Simulation summary

- cubic Cr₃Ge in Pm3̄n: MACE-MPA-0 (machine-learned potential) lowest optical phonon at the zone centre (negative if imaginary) 147.7 cm⁻¹
- tetragonal Mg₃Cu₂P₂S in P4/mmm: PET-OMAD-S (machine-learned potential) lowest optical phonon at the zone centre (negative if imaginary) 83.85 cm⁻¹
- tetragonal ordered BaZr₀.₅Ti₀.₅O₃ in P4mm, uniaxially strained by +2% along [100], zero transverse strain: DFT-LDA lowest optical phonon at the zone centre (negative if imaginary) 86.34 cm⁻¹
- rhombohedral InPNi₂O₆ in R3: CHGNet 0.3.0 (machine-learned potential) lowest optical phonon at the zone centre (negative if imaginary) 116.9 cm⁻¹
- monoclinic YScGaN₃ in Pm: MACE-MPA-0 (machine-learned potential) lowest optical phonon at the zone centre (negative if imaginary) 79.16 cm⁻¹
- tetragonal PbCdSe₂ in I4/mcm: MACE-MPA-0 (machine-learned potential) lowest optical phonon at the zone centre (negative if imaginary) -49.57 cm⁻¹
- monoclinic Ta₅WC₆ in C2/m: PET-OMat-S (machine-learned potential) lowest optical phonon at the zone centre (negative if imaginary) -72.08 cm⁻¹
- anti-CdCl2-type Cs₂O in R3̄m, (0001) plane strained biaxially by -1.2%: DFT (PBEsol) lowest optical phonon at the zone centre (negative if imaginary) 49.67 cm⁻¹, mean electronic relative permittivity 4.659, long-wavelength refractive index (mean over directions) 2.159